DFT results

zinc-blende cadmium telluride, point defect V_Te^0, 32-atom cell, Cd-rich / GGA-PBE (remark: doubtful: it includes the strain energy of another functional's geometry) / formation energy 0.74 eV
Sc2Ge2Se5 (P-3m1) / SCAN (remark: doubtful: it includes the strain energy of another functional's geometry) / formation energy -1.09 eV/atom